| compound | space group | system | functional | remark | result |
|---|---|---|---|---|---|
| AgCu2TaSe4 | P-42m | (001) surface, ending in half a plane of Ag over 2 Se | r²SCAN+rVV10 | - | specific surface energy 0.5 J/m2 |
| Rb2MoS4 | Pnma | (100) surface, ending in S over Rb | r²SCAN+rVV10 | - | specific surface energy 0.3 J/m2 |
| (001)-oriented perovskite gadolinium scandate surface | - | terminated by 2 O over O, from the bulk band edges | HSE | - | valence band maximum below the vacuum level 6.7 eV |
| magnesium sulfate (MgSO4) | No. 63 | Sc atom occupying a Mg lattice site (ScMg), growth conditions most conducive to defect formation | r²SCAN with HSE06 band edges | - | formation energy at the VBM for charge state +1 -2.46 eV; formation energy at the VBM for charge state 0 2.93 eV; formation energy at the VBM for charge state -1 8.11 eV; formation energy at the VBM for charge state -2 16.04 eV; formation energy at the VBM for charge state -3 22.47 eV |
| dysprosium oxide (Dy2O3) | No. 164 | Pm atom occupying a Dy lattice site (PmDy), growth conditions most conducive to defect formation | r²SCAN with HSE06 band edges | further charges may be stable | defect formation energy E^f for a mid-gap Fermi level 0.21 eV |
| YVxMn1−xO3 (x = 0.5) | No. 62 | random mixed crystal | r²SCAN+U | - | average sphere-integrated spin moment magnitude per Mn atom 3.49 μ_B; average sphere-integrated spin moment magnitude per V atom 1.41 μ_B |
| C | Fd-3m | O on C's site next to S on C's site | HSE | O_C–S_C(-1) has rearranged away from the named sites | pair binding energy (O_C[-1] + S_C[0] ⇌ (O_C-S_C)[-1], > 0 is attractive) 5.99 eV |
| ErBi2O4Cl | No. 123 | Sn atom occupying a Bi lattice site (SnBi) | r²SCAN with HSE06 band edges | - | unpaired-electron count n_unp at a net charge of +1 0.00; unpaired-electron count n_unp at a net charge of 0 1; unpaired-electron count n_unp at a net charge of -1 0.00 |
| ordered Hf0.5Zr0.5O2 | No. 7 | Al atom occupying a Zr lattice site (AlZr), alloy in an ordered configuration | HSE | - | (0/-1) acceptor level above the valence band 1.02 eV; (0/-1) acceptor level below the conduction band 4.56 eV |
| SrGe2I6 | No. 12 | - | HSE | - | calculated bandgap in the monolayer limit 3.08 eV |
| NaZnPO4 | P21/c | Na vacancy, in the growth that favours it most | r²SCAN with HSE06 band edges | further charges may be stable | defect formation energy E^f for a mid-gap Fermi level 0.25 eV |
| (10-10)-oriented ScHfAu2Ga2 surface | No. 187 | terminated by a half layer of Au over ScHf | r²SCAN | - | electron work function 4.6 eV |